Computed values

[MACE-MPA-0 (machine-learned potential)] monoclinic Sc3Te2S2 (#12): Voigt–Reuss–Hill shear modulus = 18.98 GPa, Young's modulus (Voigt–Reuss–Hill average) = 49.12 GPa, ν_H = 0.294, longitudinal acoustic velocity (polycrystalline average) = 3.896 km/s, polycrystalline shear wave velocity = 2.105 km/s, Debye temperature (elastic) = 238.7 K